crystal & symmetry & experimental value & functional & theoretical band gap [eV] \\
\hline
CuAu-ordered CuInS2 & P-4m2 & CuInS2 (chalcopyrite): band gap = 1.5 eV (direct, rounded value) & HSE06 hybrid DFT & 1.25 \\